DFT results

| Crystal | Symmetry | System | Functional | Remark | Result |
|---|---|---|---|---|---|
| (1 0 0)-oriented U2W surface | I4/mmm | film 8.5 angstroms in thickness | HSE06 | doubtful: it includes the strain energy of another functional's geometry | surface formation energy 2.3 J m-2 |
| Sc5SbSe4 | C2/m | Cl substituting for Se (site 1 of 2), 1 in 12 | GGA-PBEsol | - | DOS within ~0.4 eV of EF 0.576 states/eV per atom |
| Rh3Cu4 | I4/mmm | - | GGA-PBEsol | - | formation energy 0.1 eV per atom |
| (11-20)-oriented MgYAu2Zn2 surface | P-3m1 | film 4.4 angstroms in thickness | HSEsol | - | theoretical electronic band gap 0.0 eV |
| (0 1 0)-oriented Bi3SbTe6 surface | P21/m | film 6.5 angstroms in thickness | GGA-PBEsol | - | surface formation energy 0.4 J m-2 |
| Ba2AgSi | R3m | - | r²SCAN | - | mean atomic volume 41 Å³/atom |
| alpha-quartz SiO2 | P3221 | Nb substituting for Si, 1 in 9 | TASK | - | net spin magnetization integrated over the cell 0.997 μB |
| (1 1 0)-oriented RuCo4Ni surface | Amm2 | film 5.3 angstroms in thickness | GGA-PBEsol | - | DOS within ~0.2 eV of EF 1.502 states/eV per atom; spin polarization near EF -32.31 %; largest local spin magnetic moment μ_spin 1.850 μB |
| Sb2SeTe2 | P2/m | 2D slab, number of layers: 3 | HSE12 | - | VBM depth below vacuum 5.2 eV |
| Mo2SSe2Te | - | substitutional Sb on the Te site in a sheet, with 12.5% antimony | HSE06 | - | height difference Δz between the highest and lowest atoms 3.715 angstrom; average nearest-neighbor distance at the 3-coordinate dopant site 2.784 angstrom; ΔA_atom/A_atom -0.403 % |
| MnCo3PtNi3 | Pmm2 | substitutional Ga on the Pt site, site fraction 1/4 | GGA-PBEsol | - | cell length a 3.511 angstrom; lattice parameter b 3.562 angstrom; c-axis length 7.125 angstrom; average nearest-neighbor distance at the 12-coordinate dopant site 2.508 angstrom; volume change per atom -0.928 % |
| WPt | Amm2 | neutral W monovacancy (next to 8 Pt and 4 W), 36-atom supercell | HSE06 | - | DOS within ~0.4 eV of EF 0.490 states/eV per atom |